With DFT (r2SCAN), we obtain for DyCr2Ge2 [I4/mmm] a ΔE_f of -0.5 eV/atom. Calculations on Ba4GdMn3O12 [R-3m] with r²SCAN+U yield an average net Bader charge per Ba atom of 1.61 e, an average net Bader charge per Gd atom of 2.13 e, an average net Bader charge per Mn atom of 1.97 e and an average net Bader charge per O atom of -1.21 e. With DFT (r2SCAN), we obtain for ZrCu4In [F-43m] a reflectance (λ = 450 nm) of 57 %, a reflectance (λ = 550 nm) of 70 %, a reflectance (λ = 633 nm) of 71 % and a reflectance (λ = 650 nm) of 71 %. With DFT (r2SCAN), we obtain for Ti2Ni3Zn [P-3m1] an average net Bader charge per Ti atom of 1.41 e, an average net Bader charge per Ni atom of -0.93 e and an average net Bader charge per Zn atom of -0.03 e. With DFT (r2SCAN), we obtain for Ca2MgCu3As4 [P-4m2] a nearest-neighbour bond length d(Cu–As) of 2.39 Å, a nearest-neighbour bond length d(Mg–As) of 2.61 Å and a nearest-neighbour bond length d(Ca–Cu) of 3.21 Å. Calculations on C2H12N2O16S3U2 [P1] with r²SCAN+rVV10 yield a N 2p orbital occupancy per atom of 4.1, a DOS-weighted average of E − E_VBM over occupied N 2p states of -6.67 eV, a H 1s orbital occupancy per atom of 0.6, a DOS-weighted average of E − E_VBM over occupied H 1s states of -5.75 eV, a U 6d orbital occupancy per atom of 1.7 and a DOS-weighted average of E − E_VBM over occupied U 6d states of -3.69 eV. With DFT (r2SCAN), we obtain for Ti3Rh [Immm] a logarithmic volume derivative of the magnetic moment of 4.76 and a hydrostatic bulk modulus of 151 GPa. With DFT (r2SCAN), we obtain for SnVSe2 [P-6m2] a reflectance (λ = 450 nm) of 42 %, a reflectance (λ = 550 nm) of 45 %, a reflectance (λ = 633 nm) of 49 % and a reflectance (λ = 650 nm) of 49 %.